According to r²SCAN, Ge<sub>2</sub>SiSn<sub>3</sub> (No. 156) ((0001)-plane biaxial strain: +1.5%) has a calculated energy gap of 0.00 eV.

According to r²SCANh, Ag2HfSO6 (Fm-3m) has a calculated energy gap of 3.56 eV.

At the r²SCAN level, Ag<sub>2</sub>SbSe<sub>4</sub>Sn (No. 10) (using the Ag<sub>2</sub>SnSbTe<sub>4</sub> cell parameters) shows a calculated energy gap of 0.00 eV.

According to HSE06, LaGa2 (P6/mmm) (on the lattice of CaGa2) (remark: doubtful: it relaxed to a cell whose proportions differ from the given one's by over 8%) has a calculated energy gap of 0.00 eV. As measured, unstrained LaGa2 (P6/mmm) has a band gap of 0 eV (a metal, no gap).

According to PBEsol, Ba<sub>3</sub>CoFe<sub>2</sub>La<sub>6</sub> (No. 162) has a calculated energy gap of 0.00 eV.

According to r²SCAN, Bi<sub>8</sub>NiRh<sub>2</sub>Zn (No. 139) has a calculated energy gap of 0.00 eV.

At the HISS level, N<sub>2</sub>Na<sub>2</sub>Ti (No. 164) (using the Cu<sub>2</sub>TiN<sub>2</sub> cell parameters) shows a calculated energy gap of 1.40 eV.

According to PBEsol, F<sub>6</sub>GaTl (No. 148) has a calculated energy gap of 2.83 eV.

At the evGW0@PBEsol level, V2MoO8 (Cmm2) shows a calculated energy gap of 2.44 eV.

According to r²SCAN, Cu2Au3Ge (Cmmm) has a calculated energy gap of 0.00 eV.

According to evGW@r²SCAN, Na<sub>2</sub>NbO<sub>4</sub>Tl (No. 121) has a calculated energy gap of 5.51 eV.

According to LDA (VWN), Au<sub>2</sub>Ga<sub>2</sub>LaMg<sub>2</sub> (No. 166) has a calculated energy gap of 0.00 eV.

According to optB88-vdW, AuC<sub>3</sub>ClF<sub>5</sub>N (No. 11) has a calculated energy gap of 3.37 eV.

At the r²SCAN level, HgInAs (C2/m) shows a calculated energy gap of 0.00 eV.

At the r²SCAN+rVV10 level, S<sub>3</sub>SeSn<sub>2</sub> (No. 12) ((001)-plane biaxial strain: +1%) shows a calculated energy gap of 1.03 eV.

At the GLLB-SC level, chalcopyrite-type CuN<sub>2</sub>P ((100)-plane biaxial strain: +1.6%) shows a calculated energy gap of 3.70 eV.